Within SevenNet-l3i5 (machine-learned potential), ZrRh3B2 in P6/mmm is found to have a V/N of 12.9 Å3/atom. Within DFT-PBEsol, Al4Sb3P in P-43m (-1% biaxial strain in the (001) plane) is found to have a frequency of the lowest Γ-point optical mode (negative values denote imaginary frequencies) of 63.44 cm-1.